DFT results

[r2SCAN] Al3O4 [C2/c]: calculated band-gap energy = 4.32 eV